Ir2NiMgB (#123) by r2SCAN → mean Bader basin volume (Mg) 5.3 Å³, mean Bader basin volume (Ni) 12.1 Å³, mean Bader basin volume (Ir) 20.7 Å³, mean Bader basin volume (B) 5.9 Å³